DFT results

compound & space group & case & theory & remark & result \\
\hline
ZnMgSe$_2$ & P$\bar{4}$m2 & Mn on the Zn site ($\mathrm{Mn_{Zn}}$), chemically ordered alloy, elemental reservoirs (Δμ$_i$ = 0 for all species) & HSE06 & a hybrid suits this metal reservoir poorly; not checked against measurements & defect formation enthalpy with the Fermi energy at midgap -0.87 eV; q minimizing the formation energy E$_f$(q) at E$_F$ = E$_g$/2 above the VBM 0.00 e; E$_{form}$ at the VBM (q = 0) -0.87 eV \\
Ga3AlP4 & P-43m & Ce on Al's site, an ordered alloy, with the pure elements as reservoirs & r2SCAN with HSE06 band edges & not checked against measurements & defect formation enthalpy with the Fermi energy at midgap 1.10 eV; q minimizing the formation energy E$_f$(q) at E$_F$ = E$_g$/2 above the VBM 0.00 e \\